Calculated properties

SevenNet-0+D3(BJ) (machine-learned potential) predicts that CdZn3S2Se2 (P3m1) ([1-100] axis strained by +2.4%, remaining dimensions unchanged) has an E_strained − E_unstrained of 3.583 meV per atom and a uniaxial normal stress (compression negative) of 2.092 GPa. PET-MAD-S 1.6 (machine-learned potential) predicts that Al3AsSb2 (Imm2) (remark: without LO-TO splitting) has a highest optical phonon frequency at Γ of 337 cm⁻¹. optB88-vdW gives B6N5P (R32) (under an applied pressure of 2 GPa) an orientationally averaged effective hole mass (harmonic average) of 0.467 mₑ. r2SCAN+SOC predicts that ThSbSe (P4/nmm) has an atomic volume of 27 Å^3/atom.